Calculated properties

Formula  Symmetry  System  Functional  IP [eV]
NbSe2IBr  P-1  sheet, 4 layers  DFT-LDA  5.28
LaAuAsH  P3m1  (11-20) surface, 8.7 Å film  sX-LDA  4.83